Crystal	Case	Method	Remark	Zr 3d core-level binding energy shift from the defect-free crystal [eV]
baddeleyite (ZrO2)	Zr-site Ge complexed with an O interstitial, charge +2, on the O site with 3 Zr at 2.05 to 2.16 Å, atom: Zr with 8 O at 2.06 to 2.34 Å, 2.3 Å from the defect	PBEsol ΔSCF on r2SCAN geometries	such values missed their lab check, which had only other elements	0.50